DFT results

- HfO2 (P42/nmc), W substituting for Hf, 1 in 16: r2SCAN (remark: doubtful: two programs disagree under PBEsol) substitution energy E_sub 6.27 eV
- BaCu (R-3m), Y substituting for Ba, 1 in 14: r2SCAN substitution energy E_sub 0.20 eV
- La2Pt2Ge3 (P21/m), Y at the La position (Y_La) (9-fold site), on 1 of 8 sublattice sites: PBEsol substitution energy E_sub 0.39 eV
- Hf4AlGe7 (C2), Zn substituting for Al, 1 in 4: PET-MAD-S 1.6 (machine-learned potential) substitution energy E_sub 0.37 eV
- CsCrP2S7 (C2), Cl at the S position (Cl_S) (site 1 of 4), on 1 of 28 sublattice sites: PBEsol substitution energy E_sub 0.36 eV
- V2Ru3Fe3 (R3m), Cu at the Fe position (Cu_Fe) (next to 1 Fe, 7 Ru and 6 V), on 1 of 12 sublattice sites: MACE-MPA-0 (machine-learned potential) substitution energy E_sub 0.18 eV
- Co2AlSi2 (P-3m1), Fe at the Co position (Fe_Co), on 1 of 18 sublattice sites: PET-OMat-S (machine-learned potential) substitution energy E_sub 0.43 eV
- TaNb2CN2 (P-6m2), Zr substituting for Nb (next to 3 C and 3 N), 1 in 16: HSE06 (remark: doubtful: it includes the strain energy of another functional's geometry) substitution energy E_sub -0.46 eV
- Zr6Bi2As (P31m), Y substituting for Zr (11-fold site), 1 in 18: PBEsol substitution energy E_sub -0.43 eV
- AuAl (I4/mcm), Zn at the Al position (Zn_Al), on 1 of 16 sublattice sites: optPBE-vdW (remark: doubtful: it includes the strain energy of another functional's geometry) substitution energy E_sub 0.66 eV
- Sc2NbPt9 (P4/mmm), Ir at the Pt position (Ir_Pt) (site 2 of 4), on 1 of 18 sublattice sites: LDA (remark: doubtful: it includes the strain energy of another functional's geometry) substitution energy E_sub 0.74 eV
- In2Al5Sb7 (I-4m2), Sn at the Al position (Sn_Al) (site 3 of 3), on 1 of 10 sublattice sites: r2SCAN substitution energy E_sub 1.28 eV
- Nb2Cr3Co (R-3m), Cu substituting for Co, 1 in 4: HSE06 (remark: doubtful: a missing or small moment may come from starting with too little spin, or none) substitution energy E_sub -0.24 eV
- In4N2PAs (P-42m), Si at the P position (Si_P), on 1 of 4 sublattice sites: r2SCAN substitution energy E_sub 1.92 eV
- chalcopyrite copper gallium telluride (I-42d), Bi at the Cu position (Bi_Cu), on 1 of 8 sublattice sites: r2SCAN (remark: doubtful) substitution energy E_sub 3.02 eV
- Zr2AuAl2 (C2/m), Ga at the Au position (Ga_Au), on 1 of 6 sublattice sites: r2SCAN substitution energy E_sub 0.16 eV